[r²SCAN] a-InGaZnO (In:Ga:Zn = 2:1:2), O atom (neighbours Zn at 1.95 Å (which has 4 O), Ga at 2.02 Å (4 O), In at 2.18 Å (5 O), Zn at 2.23 Å (4 O); 2.81 Å from the defect) at an O vacancy holding one H (charge +1; as H on metal; the missing O was bonded to 1 Ga and 3 Zn; nearest metals Zn at 2.0 Å, Zn at 2.2 Å, Ga at 2.3 Å, Zn at 2.7 Å and Zn at 3.3 Å) (remark: not checked against measurements; a learned potential made the glass; without the cell's charged background, about 0.2 eV higher per unit of positive charge; with the core hole its sign may differ): O 1s binding energy shift in the initial-state approximation, relative to the O mean in the pristine film = 0.89 eV, defect-induced initial-state shift in the O 1s binding energy of the same atom = 0.57 eV
[RPBE on rescaled r2SCAN geometries] iridium (space group Fm-3m), free-standing 2.04 nm diameter [100] nanowire, temperature 300 K, axial current flow, 88 atoms in the 1D unit cell (remark: not checked against measurements): ballistic conductance = 37.9 G₀, specific ballistic conductance Gb/A = 0.884 ×10¹⁵ S/m², ballistic G/A as a fraction of the bulk value = 0.440, CRTA conductivity divided by the bulk value at identical τ = 0.169
[HSE] near-interfacial C_i defect in an a-Al2O3/a-InGaZn4O7 stack, 1.8 Å into amorphous InGaZn4O7 from interface 1, bonded to 3 O at charge +4 and to 1 O + 2 Zn at charge 0 (remark: one site in one model; one charge is only metastable; the glass itself may hold the carrier; not converged with the cell's size; its depth differs with its charge; this method missed its lab check): E(+4/+3) − EV, with EV of amorphous InGaZn4O7 = 3.23 eV, Ec − E(+4/+3), amorphous InGaZn4O7 = -0.76 eV, E(+4/+3) − EV, with EV of amorphous Al2O3 = 3.04 eV, Ec − E(+4/+3), amorphous Al2O3 = 2.40 eV
[r²SCAN] BeTe (space group F-43m), cleavage on the (111) plane, cut between atomic planes 2.45 Å apart, with Be outermost on one side and Te on the other: traction at a rigid opening displacement of 0.15 Å = 6.97 GPa, traction at a rigid opening displacement of 0.3 Å = 10.7 GPa, traction at a rigid opening displacement of 0.45 Å = 12.5 GPa, traction at a rigid opening displacement of 0.6 Å = 13.1 GPa, traction at a rigid opening displacement of 0.66 Å = 13.2 GPa, traction at a rigid opening displacement of 0.8 Å = 13.0 GPa
[HSE] O on C's site with added H near the SiO2/4H-SiC(11-20) interface, 4H-SiC side, 2.5 Å from interface no. 1 (remark: one site in one model; not checked against measurements): binding energy with respect to atomic H (positive = exothermic binding), q = +1 → +1 = 3.16 eV, binding energy with respect to atomic H (positive = exothermic binding), q = 0 → 0 = 1.54 eV, BE vs. free H atom (EF at 4H-SiC VB edge, positive = bound) = 3.16 eV, binding energy with respect to free atomic hydrogen for a mid-gap Fermi level in 4H-SiC (positive means favourable) = 2.95 eV, binding energy with respect to free atomic hydrogen for a Fermi level at the 4H-SiC conduction-band edge (positive means favourable) = 2.21 eV
[LAK on r2SCAN geometries] a-InGaZnO (In:Ga:Zn = 1:4:1), Ga atom (bonded to 5 O; 3.56 Å from the defect) at an O vacancy holding one H (charge +1; as H on metal; the missing O was bonded to 1 In and 2 Ga; nearest metals Ga at 2.1 Å, In at 2.5 Å, Ga at 2.6 Å, Ga at 3.2 Å and Ga at 3.4 Å) (remark: such values missed their lab check; a learned potential made the glass): gallium-71 quadrupolar coupling C_Q = 13.8 MHz
[HSE] a-InGaZnO (In:Ga:Zn = 1:3:6), O vacancy (charge +1; the missing O was bonded to 1 Ga and 2 Zn; nearest metals Ga at 1.6 Å, Zn at 1.7 Å, Zn at 2.6 Å, Ga at 3.0 Å and Zn at 3.7 Å) (remark: not checked against measurements; a learned potential made the glass): relative energy referenced to the average of the two adjacent charge states (if positive, not stable at any Fermi level) = 0.58 eV
[DD-r2SCAN] alpha-aluminum oxide, vacancy on the O sublattice paired with a N atom occupying an O lattice site, N↑ − N↓ equivalent to 1 μB at q = 0 and 0 μB at q = -1: (−1/0) CTL above the VBM = 5.90 eV, (−1/0) CTL below the CBM = 4.25 eV